Computed values

ScGa3Al2 (space group P4/mmm) by r²SCAN => hyperbolic bandwidth 0.00 eV, C* (CIE L*C*h) 0.00, color coordinate L* 89, redness (a*) 0.00, CIE b* 0.00, lowest plasma energy ħω_p over all polarisations 4.82 eV
Cu8Sn (space group I4/mmm) by r²SCAN => hyperbolic bandwidth 0.00 eV, C* (CIE L*C*h) 15, color coordinate L* 85, redness (a*) 8, CIE b* 12, lowest plasma energy ħω_p over all polarisations 7.64 eV
CaMg₂Pt₂ (space group I4/mmm) by r²SCAN => hyperbolic bandwidth 0.00 eV, C* (CIE L*C*h) 3, color coordinate L* 77, redness (a*) -2, CIE b* -2, lowest plasma energy ħω_p over all polarisations 4.42 eV
TiNbS₄ (space group P2/m) by r²SCAN => hyperbolic bandwidth 0.34 eV, C* (CIE L*C*h) 20, color coordinate L* 66, redness (a*) -1, CIE b* 20, lowest plasma energy ħω_p over all polarisations 1.03 eV
Pd₂SnTe₆ (space group P-3m1) by r²SCAN => hyperbolic bandwidth 0.00 eV, C* (CIE L*C*h) 5, color coordinate L* 88, redness (a*) -1, CIE b* 5, lowest plasma energy ħω_p over all polarisations 3.55 eV
Pd₂AgSn (space group Fm-3m) by r²SCAN => hyperbolic bandwidth 0.00 eV, lowest plasma energy ħω_p over all polarisations 7.66 eV, difference in reflectivity between polarization directions at a wavelength of 633 nm 0 points, ωp,mid/ωp,max (principal values) 1
iridium monoboride (IrB) (space group P-6m2) by r²SCAN => hyperbolic bandwidth 0.00 eV, C* (CIE L*C*h) 4, color coordinate L* 77, redness (a*) 2, CIE b* 4, lowest plasma energy ħω_p over all polarisations 4.01 eV
ZrIr₃B (space group Pm-3m) by r²SCAN => hyperbolic bandwidth 0.00 eV, C* (CIE L*C*h) 11, color coordinate L* 71, redness (a*) 1, CIE b* -11, planar-surface αs 49 %
Lu₃Pd₂PtPb₃ (space group P-62m) by r²SCAN => hyperbolic bandwidth 0.01 eV, C* (CIE L*C*h) 9, color coordinate L* 78, redness (a*) 7, CIE b* 6, lowest plasma energy ħω_p over all polarisations 1.98 eV
Sc₃Hf₂Se₆ (space group C2/m) by r2SCAN+rVV10 => hyperbolic bandwidth 0.00 eV, C* (CIE L*C*h) 36, color coordinate L* 61, redness (a*) 19, CIE b* 30, lowest plasma energy ħω_p over all polarisations 2.41 eV
CaPd (space group Cmcm) by r²SCAN => hyperbolic bandwidth 0.00 eV, C* (CIE L*C*h) 8, color coordinate L* 77, redness (a*) 4, CIE b* 6, lowest plasma energy ħω_p over all polarisations 2.60 eV
RhB (space group P63/mmc) by r²SCAN => hyperbolic bandwidth 0.00 eV, C* (CIE L*C*h) 2, color coordinate L* 71, redness (a*) 1, CIE b* -2, lowest plasma energy ħω_p over all polarisations 4.57 eV
Na₂Hg₃PbBi₄ (space group P4/mmm) by r2SCAN+rVV10 => hyperbolic bandwidth 0.00 eV, C* (CIE L*C*h) 3, color coordinate L* 93, redness (a*) 0.00, CIE b* 3, lowest plasma energy ħω_p over all polarisations 4.82 eV
BaHg₂CdZn (space group P4/nmm) by r²SCAN => hyperbolic bandwidth 0.00 eV, C* (CIE L*C*h) 1, color coordinate L* 80, redness (a*) -1, CIE b* 0.00, lowest plasma energy ħω_p over all polarisations 4.07 eV
Ca₃Ga₈ (space group Immm) by r²SCAN => hyperbolic bandwidth 0.12 eV, C* (CIE L*C*h) 1, color coordinate L* 80, redness (a*) 1, CIE b* 1, lowest plasma energy ħω_p over all polarisations 1.73 eV
Hf2Zr2CN3 (space group R-3m) by r²SCAN => hyperbolic bandwidth 0.00 eV, C* (CIE L*C*h) 54, color coordinate L* 89, redness (a*) -2, CIE b* 54, lowest plasma energy ħω_p over all polarisations 6.63 eV
rhodium ditelluride (RhTe₂) (space group Pnnm) by r²SCAN => hyperbolic bandwidth 0.00 eV, C* (CIE L*C*h) 8, color coordinate L* 73, redness (a*) 0.00, CIE b* -8, lowest plasma energy ħω_p over all polarisations 3.74 eV
MgZr₂S₃ (space group P-3m1) by r²SCAN => hyperbolic bandwidth 0.77 eV, C* (CIE L*C*h) 9, color coordinate L* 73, redness (a*) 5, CIE b* 7, lowest plasma energy ħω_p over all polarisations 1.41 eV
PbNbS₂ (space group P6₃/mmc) by r²SCAN => hyperbolic bandwidth 0.37 eV, C* (CIE L*C*h) 4, color coordinate L* 69, redness (a*) -2, CIE b* -3, lowest plasma energy ħω_p over all polarisations 2.61 eV
calcium diantimonide (CaSb₂) (space group P2₁/m) by r2SCAN+rVV10 => hyperbolic bandwidth 0.03 eV, C* (CIE L*C*h) 2, color coordinate L* 79, redness (a*) 1, CIE b* 2, lowest plasma energy ħω_p over all polarisations 1.41 eV
SrHgC4 (space group P6/mmm) by r2SCAN+rVV10 => hyperbolic bandwidth 0.00 eV, C* (CIE L*C*h) 9, color coordinate L* 70, redness (a*) -7, CIE b* -6, lowest plasma energy ħω_p over all polarisations 1.73 eV
BaAcGaSi₃ (space group P3m1) by r²SCAN => hyperbolic bandwidth 0.00 eV, C* (CIE L*C*h) 10, color coordinate L* 72, redness (a*) 6, CIE b* 8, lowest plasma energy ħω_p over all polarisations 2.73 eV
Ti2B (space group Cmcm) by r²SCAN => hyperbolic bandwidth 0.00 eV, C* (CIE L*C*h) 3, color coordinate L* 73, redness (a*) 2, CIE b* 2, lowest plasma energy ħω_p over all polarisations 2.36 eV
B2 AuZn (space group Pm-3m) by r²SCAN => hyperbolic bandwidth 0.00 eV, C* (CIE L*C*h) 2, color coordinate L* 85, redness (a*) 2, CIE b* 0.00, lowest plasma energy ħω_p over all polarisations 9.66 eV
Pd₅HgIn₄ (space group P4/mmm) by r²SCAN => hyperbolic bandwidth 0.00 eV, C* (CIE L*C*h) 11, color coordinate L* 72, redness (a*) 11, CIE b* 1, lowest plasma energy ħω_p over all polarisations 6.53 eV
LuPdGa₂ (space group Cmcm) by r²SCAN => hyperbolic bandwidth 0.00 eV, C* (CIE L*C*h) 5, color coordinate L* 79, redness (a*) -2, CIE b* 5, lowest plasma energy ħω_p over all polarisations 4.56 eV
Zr8P7 (space group Fm-3m) by r²SCAN => hyperbolic bandwidth 0.00 eV, C* (CIE L*C*h) 15, color coordinate L* 75, redness (a*) 4, CIE b* 14, lowest plasma energy ħω_p over all polarisations 3.91 eV
Ni2CdIn8 (space group Cmmm) by r²SCAN => hyperbolic bandwidth 0.03 eV, C* (CIE L*C*h) 2, color coordinate L* 85, redness (a*) 1, CIE b* 2, lowest plasma energy ħω_p over all polarisations 2.73 eV
Al6Si4Sb (space group R-3c) by r²SCAN => hyperbolic bandwidth 0.00 eV, C* (CIE L*C*h) 1, color coordinate L* 92, redness (a*) 0.00, CIE b* 1, lowest plasma energy ħω_p over all polarisations 4.81 eV
Y₃H₂ (space group P6₃/mmc) by r2SCAN+rVV10 => hyperbolic bandwidth 0.00 eV, C* (CIE L*C*h) 2, color coordinate L* 79, redness (a*) 1, CIE b* -1, lowest plasma energy ħω_p over all polarisations 1.75 eV
Ti2GeC MAX phase (space group P63/mmc) by r²SCAN => hyperbolic bandwidth 0.00 eV, C* (CIE L*C*h) 2, color coordinate L* 75, redness (a*) -1, CIE b* 1, lowest plasma energy ħω_p over all polarisations 4.04 eV
Rb₂Hg₃PbBi₄ (space group P4mm) by r²SCAN => hyperbolic bandwidth 0.02 eV, C* (CIE L*C*h) 3, color coordinate L* 71, redness (a*) 2, CIE b* -2, lowest plasma energy ħω_p over all polarisations 1.25 eV